Computed values

crystal & functional & remark & ΔH‡_298 (single step) [kJ/mol] \\
\hline
gas-phase reaction (CH3)3CNH2 → CH3C(CH2)CH3 + NH3 & r2SCAN-D4//PBE0-D3(BJ) & the same calculation in ωB97M-V missed its lab check on main-group barriers & 276.9 \\